ωB97X-D3(BJ) run on formation of IrH(CH₃)Cl(CO)₃ from IrCl(CO)₃ and CH₄ by gas-phase oxidative addition finished: Hirshfeld charge on the Ir in the first reactant = 0.00 e, C-H distance (reacting bond in the second reactant) = 1.10 Å, C-H Mayer bond order (reacting bond in the second reactant) = 1.00, Hirshfeld charge on the C in the second reactant = -0.17 e
ωB97X-D3(BJ) run on the gas-phase oxidative addition Ir(acac)(CO)2 + GeH4 → IrH(GeH3)(acac)(CO)2, acac: acetylacetonate finished: Hirshfeld charge on the Ir in the first reactant = 0.09 e, Ge-H distance (reacting bond in the second reactant) = 1.53 Å, Ge-H Mayer bond order (reacting bond in the second reactant) = 0.96, Hirshfeld charge on the Ge in the second reactant = 0.24 e
ωB97X-D3(BJ) run on Ir(hfac)(CO)₂ + Si₂H₆ → Ir(SiH₃)₂(hfac)(CO)₂ (gas phase, oxidative addition), hfac: hexafluoroacetylacetonate finished: Hirshfeld charge on the Ir in the first reactant = 0.10 e, Si-Si distance (reacting bond in the second reactant) = 2.33 Å, Si-Si Mayer bond order (reacting bond in the second reactant) = 0.95, Hirshfeld charge on the Si at the reaction site in the second reactant = 0.2 e
ωB97X-D3(BJ) run on the gas-phase oxidative addition Ir(CH2CHCH2)(CO)3 + N2H4 → Ir(CH2CHCH2)(NH2)2(CO)3 finished: Hirshfeld charge on the Ir in the first reactant = 0.07 e, N-N distance (reacting bond in the second reactant) = 1.42 Å, N-N Mayer bond order (reacting bond in the second reactant) = 1.08, Hirshfeld charge on the N at the reaction site in the second reactant = -0.23 e